Calculations on Se incorporated on the O sublattice in monoclinic ZrO2 (O site surrounded by 3 Zr atoms averaging 2.09 Å away, m_tot(q = +2) = 0 μB, m_tot(q = +1) = 1 μB, q = +2 not in its ground-state configuration) with HISS (remark: it has rearranged away from the named sites; one charge is never the lowest (negative U); the host also self-traps holes; such values missed their lab check) yield an Eem for hole capture at q = +1 (vertical, if radiative) of 1.06 eV and a vertical optical transition energy for hole ionization at q = +2 of 5.36 eV.
With r²SCAN, we obtain for a Ga atom (bonded to 4 O and 1 H; to 4 O without the defect; 1.77 Å from the defect) at an O vacancy with two H 4.2 and 7.2 Å away (charge +2; as one H on metal and a hydroxyl; the missing O was bonded to 3 Ga; the metals nearest to the vacant site are Ga at 1.9 Å, Ga at 2.2 Å, Ga at 2.3 Å, Ga at 3.0 Å and Ga at 3.0 Å) in amorphous In-Ga oxide (In:Ga = 1:5) (remark: not checked against measurements; a learned potential made the glass; without the cell's charged background, about 0.2 eV higher per unit of positive charge; with the core hole its sign may differ) a Ga 1s binding energy shift in the initial-state approximation, relative to the Ga mean in the pristine film of 0.64 eV and an initial-state Ga 1s core-level shift (CLS) from the same atom's binding energy in the pristine structure of 0.14 eV.